{"formula": "gaseous Si2H5(NiPr2)⁻", "case": "doublet, anion of: (diisopropylamino)disilane", "xc": "ωB97X-D3(BJ)", "remark": "the ion is at best metastable", "algebraically smallest Hirshfeld charge of an individual CH3 moiety [e]": -0.03, "most positive CH3 group charge (Hirshfeld) [e]": -0.02, "Hirshfeld charge per CH group [e]": 0.01, "q_Hirshfeld(N) [e]": -0.27, "stockholder (Hirshfeld) charge on the SiH2 group [e]": -0.14, "stockholder (Hirshfeld) charge on the SiH3 group [e]": -0.53}
{"formula": "gaseous tBuOH", "case": "name: tert-butanol", "xc": "ωB97X-D3(BJ)", "algebraically smallest Hirshfeld charge of an individual CH3 moiety [e]": 0.01, "most positive CH3 group charge (Hirshfeld) [e]": 0.02, "Hirshfeld charge on the C atom not bonded to H [e]": 0.05, "stockholder (Hirshfeld) charge on the OH group [e]": -0.08}